Computed values

DFT-r2SCAN predicts that Ca2Ir2Ge in C2/c has a plasma energy of 2.12 eV, a √⟨v_F²⟩ of 4.61 ×10⁵ m/s, a ρλ of 56.7 ×10⁻¹⁶ Ω m², an ωp,min of 1.15 eV, a maximum plasma frequency of 3.07 eV and a resistivity scaling figure of merit ρλ for the best axis of 29.0 ×10⁻¹⁶ Ω m².
DFT-r2SCAN gives CaAlSn in Pnma a formation enthalpy of -0.43 eV atom⁻¹.
DFT-r2SCAN gives SrFeOSe in Pnma a strontium electric field gradient (Vzz) of -5.56 ×10²¹ V/m², an asymmetry parameter η of the Sr EFG tensor of 0.94, an absolute value of the nuclear quadrupole coupling constant of strontium of 41.0 MHz, a highest Sr NQR frequency of 6.32 MHz, an iron electric field gradient (Vzz) of 5.27 ×10²¹ V/m² and an asymmetry parameter η of the Fe EFG tensor of 0.62.
DFT-r2SCAN predicts that Ac2AgPuO8 in P-1 has a formation enthalpy of -2.48 eV atom⁻¹.
r2SCAN+rVV10 gives C10H6F2N4 in P-1 a mean Bader basin volume V_Bader of C of 8.4 Å^3, a mean Bader basin volume V_Bader of H of 5.3 Å^3, a mean Bader basin volume V_Bader of N of 17.3 Å^3 and a mean Bader basin volume V_Bader of F of 15.1 Å^3.
DFT-r2SCAN gives MgZrIn in Amm2 a plasma energy of 3.52 eV, a √⟨v_F²⟩ of 5.29 ×10⁵ m/s, a ρλ of 21.8 ×10⁻¹⁶ Ω m², an ωp,min of 2.78 eV, a maximum plasma frequency of 4.42 eV and a resistivity scaling figure of merit ρλ for the best axis of 13.6 ×10⁻¹⁶ Ω m².
DFT-r2SCAN gives LaMg4Cu2 in Cmmm an unscreened Drude ħω_p of 5.44 eV, a minimum unscreened plasma energy over polarizations of 4.66 eV, a lowest-energy plasmon of 11.20 eV, a LSPR quality factor −ε′/ε″ (λ = 633 nm) of 0.91, an opaque-surface solar absorptance α_sol of 26 % and a visible transmittance T_vis at a film thickness of 10 nm of 31 %.
DFT-r2SCAN predicts that La2Ir2Ga in C2/c has a La 5d partial density of states at the Fermi level per eV per La atom of 0.40, a La 4f partial density of states at the Fermi level per eV per La atom of 0.057, an Ir 5d partial density of states at the Fermi level per eV per Ir atom of 0.31, a Ga 4s partial density of states at the Fermi level per eV per Ga atom of 0.029 and a Ga 4p partial density of states at the Fermi level per eV per Ga atom of 0.38.